Calculated properties

crystal	symmetry	system	method	remark	result
FeRuS2	P-4m2	-	r²SCAN+rVV10	-	bulk layer spacing d 4.90 Å; shortest interlayer contact 3.58 Å
CaPdIn	Pnma	dilute Sb solute	DFT (r2SCAN)	it replaces In; with a chemical potential of -0.78 eV for the replaced atom	solution energy referenced to the solute's elemental chemical potential -1.25 eV
(1 0 1)-oriented tetragonal BaCoNd$_{2}$S$_{5}$ surface	I4/mcm, No. 140	a half layer of S termination above Nd	DFT (r2SCAN)	-	surface energy γ 0.76 J/m^2
triclinic BaF$_{12}$P$_{2}$	P1, No. 1	-	hybrid DFT (HSE06)	-	calculated E$_{g}$ (1L) 10.16 eV
Al2GeO5	Cmcm	(110) surface, ending in 2 O over O	DFT (r2SCAN)	-	filled surface-state level above E$_{v}$ 0.28 eV; depth of empty surface states below the conduction band minimum 0.33 eV; mean in-plane tensile surface stress 2.1 N/m
(1 1 0)-oriented tetragonal Al$_{2}$Ru surface	I4/mmm, No. 139	Al2Ru termination above Al2Ru	DFT (r2SCAN)	-	work function 4.43 eV
rhombohedral ordered GeTe$_{0.5}$Se$_{0.5}$	R3m, No. 160	Se-site N, in the growth that favours it most	r²SCAN+rVV10 with HSE06 band edges	-	E$_{form}$ (E$_{F}$ at midgap) 1.91 eV
Sr3Al4O9	P-1	-	DFT (r2SCAN)	-	E above hull 0.0 meV/atom; cohesive energy (E$_{coh}$) 6.13 eV per atom; ρ$_{calc}$ 3.72 g/cc
SiAs4Se8	F-43m	Si vacancy, in the growth that favours it most	r²SCAN+rVV10 with HSE06 band edges	-	energy of formation for net charge +2 with the electron chemical potential at the VBM 0.56 eV; energy of formation for net charge +1 with the electron chemical potential at the VBM 0.55 eV; energy of formation for net charge 0 with the electron chemical potential at the VBM 0.51 eV; energy of formation for net charge -2 with the electron chemical potential at the VBM 1.43 eV; energy of formation for net charge -3 with the electron chemical potential at the VBM 1.85 eV; energy of formation for net charge -4 with the electron chemical potential at the VBM 2.12 eV
tetragonal Ag$_{5}$O$_{4}$PSe	P4/nmm, No. 129	Ag vacancy defect, site 2c at 0.25 0.25 0.03	r²SCAN with HSE06 band edges	-	(-/0) level relative to the valence band maximum 0.06 eV; (-/0) level's depth below the conduction band minimum 1.29 eV
alpha-GeTe	-	Ge-site Er	DD-RSH-CAM	further charges may be stable; 4f levels left out	(0/+) level relative to the valence band maximum 0.56 eV; (0/+) level's depth below the conduction band minimum 0.00 eV
zinc-blende Si$_{0.5}$Ge$_{0.5}$	F$\bar{4}$3m, No. 216	complex of Si-site P and Si-site Sb, an ordered alloy	DFT (r2SCAN)	-	(+/2+) level relative to the valence band maximum 0.65 eV